Calculations on an YCo2AlC(100) slab (Cmcm) (5.7 Å thin film) with HSE12s (remark: doubtful: it includes the strain energy of another functional's geometry) yield a surface energy of 2.25 J/m².
With r²SCAN, we obtain for an α-FeSi2(110) slab (9.5 Å thin film) a surface energy of 1.88 J/m².
Calculations on a Zr2FeSi2(100) slab (P4/mbm) (6.1 Å thin film) with r²SCAN yield a surface energy of 2.22 J/m².
Calculations on a Ba3LaO4(100) slab (I4/mmm) (5.4 Å thin film) with HSE06 (remark: doubtful: it includes the strain energy of another functional's geometry) yield a surface energy of 0.17 J/m².
With PET-OMat-S (machine-learned potential), we obtain for a Pt3Ag2(10-11) slab (R-3m) (7.2 Å thin film) a surface energy of 1.46 J/m².
Calculations on a Ga2NP(010) slab (Cm) (5.3 Å thin film) with HSE06 yield a surface energy of 0.79 J/m².
Calculations on a NbPd(100) slab (C2/m) (13.6 Å thin film) with PBEsol yield a surface energy of 2.04 J/m².
Calculations on a pyrite-type SiN2(110) slab (4.7 Å thin film) with r²SCAN yield a surface energy of 4.76 J/m².
With PBEsol, we obtain for a KBr2(010) slab (C2/m) (9.8 Å thin film) a surface energy of 0.11 J/m².
With HSE06, we obtain for a CrFe3Sb4(10-10) slab (P-3m1) (6.8 Å thin film) (remark: doubtful: it includes the strain energy of another functional's geometry) a surface energy of 0.54 J/m².
With r²SCAN, we obtain for a (100)-oriented surface of barite (BaSO4) (4.4 Å thin film) a surface energy of 0.45 J/m².
Calculations on a SrB6(110) slab (Pm-3m) (5.9 Å thin film) with PET-MAD-S 1.6+D3(BJ) (machine-learned potential) yield a surface energy of 3.48 J/m².